First-principles data

SrFeCr2O8 in P-3m1
functional: r2SCAN
lattice constant a: 5.405 Å
lattice constant c: 6.754 Å
density: 3.648 g/cm³
mean distance to the nearest neighbour: 1.757 Å
shortest distance from O to its first shell of neighbours: 1.622 Å
longest distance from O to its first shell of neighbours: 1.663 Å

Nb12O29 in C2/m, -0.8% biaxial strain in the (100) plane
functional: r2SCAN
density of states within about 0.4 eV of the Fermi level: 0.177 states/eV per atom
energy relative to the unstrained cell: 1.619 meV/atom
mean in-plane stress, positive in tension: -2.312 GPa

SrMg₅Se₆ in C2/m, monoclinic
functional: PET-OMat-S (machine-learned potential)
volume: 22.6 Å³/atom

BaRuPtO₆ in P-31c, trigonal
functional: PBEsol
density of states within about 0.4 eV of the Fermi level: 0.442 states/eV per atom
spin polarisation near the Fermi level: 38.08 %
largest spin moment on one atom: 1.236 μB

Cd₃Sn₄GeO₈ in Pm, monoclinic, at a pressure of 3 GPa
functional: MS-PBEl
remark: doubtful: the gap is so narrow that the bands may be crossed or inverted
calculated band gap: 0.08 eV

In₂GaS in Cmcm, orthorhombic, -2% (010) biaxial strain
functional: r2SCAN
density of states within about 0.2 eV of the Fermi level: 0.325 states/eV per atom
mean in-plane stress, positive in tension: -1.834 GPa

MnFe₃Co₂Ni₄ in Pmm2, orthorhombic
functional: r2SCAN
calculated band gap: 0.00 eV

W₂Mo₂Se₃Te₅ in Cm, monoclinic, at a pressure of 8 GPa
functional: rev-vdW-DF2
hole mass (harmonic mean over directions): 1.328 m_e

ScZrBi in I4/mmm, tetragonal
functional: r2SCAN
lattice constant a: 4.242 Å
lattice constant c: 16.21 Å
density: 7.862 g/cm³
mean distance to the nearest neighbour: 3.009 Å

CsScTe₂ in P6₃/mmc, hexagonal
functional: r2SCAN
elastic constant C13: 19.13 GPa
elastic constant C33: 63.46 GPa
elastic constant C44: 20.03 GPa
Poisson's ratio (Hill average): 0.254
longitudinal speed of sound in a polycrystal: 3.374 km/s
transverse speed of sound in a polycrystal: 1.939 km/s

Pd4AgAuSn2 in P4/nmm
functional: LDA
density of states within about 0.4 eV of the Fermi level: 0.426 states/eV per atom

CaPbCl₄ in C2/m, monoclinic
functional: rev-vdW-DF2
formation energy: -1.92 eV/atom

YbPd2Pt in P4/mmm, +0.8% biaxial strain in the (001) plane
functional: r2SCAN
remark: doubtful
volume: 17.0 Å³/atom

SrAgTeI in P4/nmm
functional: HSE06
calculated smallest direct gap: 1.169 eV
hole mass (harmonic mean over directions): 1.176 m_e

WCoSi in F-43m
functional: r²SCAN+rVV10
volume: 13.9 Å³/atom

SnGe₃Se₃Te in Pm, monoclinic, +2.4% (001) biaxial strain
functional: rev-vdW-DF2
volume: 26.8 Å³/atom

CeZnCd in P-62m, hexagonal
functional: r2SCAN
remark: doubtful: it includes the strain energy of another functional's geometry
formation energy: -0.28 eV/atom

Na₂Cd₂GeSn in P-6m2, hexagonal, cell parameters taken from Na₂Zn₂GeSn
functional: r²SCAN+SOC
density of states within about 0.2 eV of the Fermi level: 0.320 states/eV per atom

GaAl₅P₅As in P3m1, trigonal
functional: GFN1-xTB (tight binding)
lowest optical phonon at the zone centre (negative if imaginary): 48.02 cm⁻¹

In9GaPb2 in P4/mmm, +1.5% biaxial strain in the (010) plane
functional: PBEsol
density of states within about 0.4 eV of the Fermi level: 0.482 states/eV per atom
mean in-plane stress, positive in tension: 1.027 GPa

Pb₂SiO₄ (dilead silicate) in Pnma, orthorhombic, at a pressure of 2.5 GPa
functional: HSE06
calculated smallest direct gap: 4.353 eV

ordered Si₀.₅Sn₀.₅ in P6₃/mmc, hexagonal
functional: PBEsol
density of states within about 0.2 eV of the Fermi level: 0.515 states/eV per atom
mean Fermi velocity: 10.66 10⁵ m/s
energy relative to the P3m1 structure: 179.8 meV/atom

C₆F₄S₄ in P2₁/c, monoclinic
functional: LDA
calculated band gap: 0.80 eV

TaSb in P2₁3, cubic, cell parameters taken from ScSb
functional: PET-OMat-S (machine-learned potential)
longitudinal speed of sound in a polycrystal: 2.642 km/s
transverse speed of sound in a polycrystal: 0.932 km/s
elastic Debye temperature: 109.9 K

Mo4GaTe4Se4 in F-43m, -0.75% biaxial strain in the (001) plane
functional: TM
remark: doubtful: the smearing may have much effect on the result
net magnetic moment: 0.07 μB/atom

Mn₄CuC₂As in P-6m2, hexagonal
functional: PBEsol+DMFT
largest lasting moment of a d shell in the paramagnet: 2.339 μB
largest instantaneous moment of a d shell: 2.831 μB

CsPH in C2/m
functional: HSE06
calculated smallest direct gap: 1.528 eV
hole mass (harmonic mean over directions): 0.625 m_e

NbMo₃Se₆Te₂ in P3m1, trigonal, +1.6% (0001) biaxial strain
functional: r²SCAN+D3(BJ)
strain normal to the (0001) plane: -0.719 %

Cs₃RhF₆ in C2/m, monoclinic, +2% strain along [010], no Poisson relaxation
functional: B3PW91
calculated band gap: 4.76 eV

BeMg3S2Se2 in R3m, -1.5% biaxial strain in the (10-10) plane
functional: HSE06
calculated band gap: 3.54 eV

Sn₂Cd₂S₃Te in P4mm, tetragonal
functional: MACE-MPA-0 (machine-learned potential)
formation energy: -0.36 eV/atom

ε-InSe in P-6m2
functional: r²SCAN+D3(BJ)
volume: 29.6 Å³/atom